With r²SCAN+rVV10, we obtain for Li2AgI3 (Cc, #9) an E_above_hull of 10 meV per atom, a cohesive energy (E_coh) of 2.79 eV/atom, a crystal density of 4.25 g cm⁻³ and a formation energy with SOC of -0.974 eV/atom.

With r²SCAN, we obtain for Hf3NbN (Pm-3m, #221) a reflectance dip wavelength of 420 nm and a dip reflectance of 46 %.